Simulation summary

OFR2 predicts that IrRh3Ta12 [Fm-3] (remark: doubtful: it includes the strain energy of another functional's geometry) has an energy relative to the composition-weighted average of Ta3Ir and Ta3Rh in their Pm-3n forms of 0.249 meV atom⁻¹.